Computed values

* the reaction MoO2I2* + B* → MoO2I* + BI* on Mo(321) precovered with 16.2 B per nm², 1.11 nm² cell: harmonic transition-state theory on rev-vdW-DF2 (remark: this method missed its lab check on clean surfaces' barriers; it may split as it lands; the search may have missed a lower arrangement of the layer; may be too fast, as any rise to the separated fragments isn't counted) log₁₀(k1/s⁻¹), forward step, per site with θ = 1 for each adsorbed reactant, T = 200 °C 5.5, log₁₀(k1/s⁻¹), forward step, per site with θ = 1 for each adsorbed reactant, T = 300 °C 6.8, log₁₀(k1/s⁻¹), forward step, per site with θ = 1 for each adsorbed reactant, T = 400 °C 7.8